Simulation summary

Compound  Symmetry  Case  Theory  Remark  Result
Sc5Fe  C2/m  -  PBEsol  -  bulk modulus 65 GPa
USbS  P4/nmm  (100) facet, 4.0 Å slab  HSE06  -  largest spin moment on one atom 2.441 μB
A15 V3Pd  Pm-3n  Pt_{V}, site fraction 1/24  HSE06  -  substitution energy -1.08 eV
CuPd6AuSn4  P-3m1  (10-10) facet, 7.8 Å slab  rev-vdW-DF2  doubtful: it includes the strain energy of another functional's geometry  surface energy 0.99 J/m²
SnGe11  Cm  In_{Sn}, site fraction 1/4  GFN1-xTB (tight binding)  -  density of states within about 0.4 eV of the Fermi level 0.118 states/eV per atom
CrGe2  Pnma  -  LDA  -  density of states within about 0.4 eV of the Fermi level 0.327 states/eV per atom
Ni5Al  P-62m  (10-10) facet, 3.7 Å slab  HISS  -  density of states within about 0.2 eV of the Fermi level 0.217 states/eV per atom; spin polarisation near the Fermi level -0.12 %; largest spin moment on one atom 0.889 μB
MgZn2-type KAg2  -  -  vdW-DF3-opt2  doubtful: it includes the strain energy of another functional's geometry  formation energy -0.02 eV per atom